Simulation summary

the reaction BHN(C(CH3)(NCH3))(CH3)* → BN(C(CH3)(NCH3))(CH3)* + H* on Ru(10-15) by rev-vdW-DF2 (remark: not checked against measurements; a bond is so stretched that an adsorbate may be little more than its pieces) → reaction energy relative to isolated adsorbed species, without coadsorbate interactions -0.50 eV
O⁻ + NO dissociation channel of isolated NO2⁻ by ωB97M-V//ωB97X-D3(BJ) (remark: not checked against measurements) → E_diss at 0 K 3.90 eV
amorphous SrTiO3, reaction Ti-O + H2O → Ti-OH + H-O of one molecule with one Ti-O bond, at one 1.83 Å bond picked as typical, with the attacked Ti bonded to 5 O, and the leaving O to 2 Ti and 2 Sr at angles of 90°, 94° and 129° to the bond by r2SCAN+rVV10 (remark: barely checked against measurements; a learned potential made the glass; other bonds change too; probably about 0.2 eV too low, to judge by coupled cluster on molecules; the search is unsure in glasses with a metal; the attacked bond doesn't fully break) → saddle-point energy (isolated molecule + pristine glass taken as zero) 0.73 eV
HfCl4 adsorbed on fluorinated bixbyite Y2O3(111), with 9.3 F per nm², coverage 0.52 per nm², intact by rev-vdW-DF2//r2SCAN+rVV10 (remark: not checked against measurements; one of several forms of this termination) → adsorption energy (negative if bound) -2.22 eV